Computed values

Formula  Case  Functional  Remark  lg(r_net / s⁻¹) per site, competing pathways excluded, T = 150 °C  lg(r_net / s⁻¹) per site, competing pathways excluded, T = 250 °C  lg(r_net / s⁻¹) per site, competing pathways excluded, T = 350 °C
(-111) facet of monoclinic HfO2 bearing 2.3 terminal and 2.3 bridging hydroxyl (OH) groups per square nanometer  reaction [C4H9S]* + HfCl4 → Cl* + [C4H9S]HfCl3* at a full inhibitor layer of butanethiol (bound by BuSH + OH* → C4H9S* + H2O; 3.8 per nm²), 1.31 nm² supercell, gas pressure 10 Pa  transition-state theory on rev-vdW-DF2//r2SCAN+rVV10  not checked against measurements; from a constrained structure, not a true saddle; in the adsorbed product the ligand only bridges to the surface; the product can fall back, so it assumes a further step that takes 1 s; the top may be a constrained point on the way into the layer; the top of the way in, as none of the reaction's own was located; with estimated vibrations  -0.3  -2.2  -4.2